Task: estimate the RPBE on rescaled r2SCAN geometries result for oxygen at an interstitial site (O_i) in niobium nitride NbN (P-6m2) (H2O/H2 atmosphere at 1 bar per gas, in the absence of compound formation) (remark: not checked against measurements).
Answer: log₁₀ solubility of O (O/host atomic ratio) at 100 °C -41.8, log₁₀ solubility of O (O/host atomic ratio) at 400 °C -24.4 and log₁₀ solubility of O (O/host atomic ratio) at 800 °C -16.2

Task: estimate the PBEsol on rescaled r2SCAN geometries result for oxygen at an interstitial site (O_i) in Ti3SiC2 (P6_3/mmc) (O_C plus the kicked-out C atom, p_O2 = 1 bar, competing compounds not considered) (remark: not checked against measurements; the lowest interstitial has a host atom off its site, which may take a high barrier to reach; beyond the dilute limit, so only a formal value).
Answer: log₁₀ solubility of O (O/host atomic ratio) at 100 °C 30.9, log₁₀ solubility of O (O/host atomic ratio) at 400 °C 15.1 and log₁₀ solubility of O (O/host atomic ratio) at 800 °C 7.8